Computed values

We ran ωB97X-D3(BJ) on the transition state for the gas-phase protolysis reaction Ga(CH₃)₃ + HBr → Ga(CH₃)₂Br + CH₄ (reaction path with spin multiplicity 1) and found that its r(H–C) for the bond being formed is 1.62 angstrom and its Mayer bond index for the forming H-C bond is 0.24. We ran ωB97X-D3(BJ) on the product complex of the gas-phase protolysis RuCp2 + CH3C(O)OH → Ru(CH3C(O)O)Cp + CpH (in the singlet electronic state) and found that its H-C internuclear distance for the bond formed in going from reactants to products is 1.11 angstrom and its hydrogen-carbon bond order from Mayer analysis for the bond that the reaction forms is 0.92. When the transition state of the gas-phase protolysis Pt(MeCp)(CH3)3 + HBr → Pt(CH3)3Br + MeCpH (singlet path; MeCpH: 1-methylcyclopentadiene) is calculated with ωB97X-D3(BJ), the r(H–C) for the bond being formed is 1.22 angstrom and the Mayer bond index for the forming H-C bond is 0.61. We ran ωB97X-D3(BJ) on the transition state of the gas-phase protolysis NiCp2 + CH3SH → Ni(CH3S)Cp + CpH (triplet PES) and found that its r(H–C) for the bond being formed is 1.34 angstrom and its Mayer bond index for the forming H-C bond is 0.48. When the product complex for the gas-phase protonolysis reaction Pt(CH₂CHCH₂)₂ + CH₃SH → Pt(CH₂CHCH₂)(CH₃S) + CH₃CHCH₂ (in the singlet electronic state) is calculated with ωB97X-D3(BJ), the H-C internuclear distance for the bond formed in going from reactants to products is 1.10 angstrom and the hydrogen-carbon bond order from Mayer analysis for the bond that the reaction forms is 0.95. We ran ωB97X-D3(BJ) on the product complex of the gas-phase silylation MoHCp(CO)3 + SiH4 → MoH(SiH3)(CO)3 + CpH (in the singlet electronic state) and found that its H-C internuclear distance for the bond formed in going from reactants to products is 1.10 angstrom and its hydrogen-carbon bond order from Mayer analysis for the bond that the reaction forms is 0.96. We ran ωB97X-D3(BJ) on the transition state for the gas-phase protolysis reaction SiH(CH₃)₃ + CH₃CH₂OH → SiH(CH₃)₂(OCH₂CH₃) + CH₄ (reaction path with spin multiplicity 1) and found that its r(H–C) for the bond being formed is 1.52 angstrom and its Mayer bond index for the forming H-C bond is 0.33.